DFT results

formula, space group, functional, result
BaAsSi, P-6m2, rev-vdW-DF2, V/N 28.3 Å^3/atom
Ru2GeZn, #123, PET-OMat-S (machine-learned potential), K_0 181 GPa